| Crystal | Case | Theory | Remark | Highest-frequency H vibrational mode (harmonic) [cm-1] | Bader charge of H [e] |
|---|---|---|---|---|---|
| one H captured at an O vacancy in the amorphous phase of In2O3 (cells of 150 atoms) | +1 charge state, H–In bond lengths 1.95 Å and 1.99 Å, shortest H···O distance 2.46 Å | r²SCAN | a learned potential made the glass; this method's wavenumbers just missed their lab check | 1305 | -0.49 |